Calculated properties

W3N5 (space group Cmcm) by r²SCAN → formation energy -0.36 eV/atom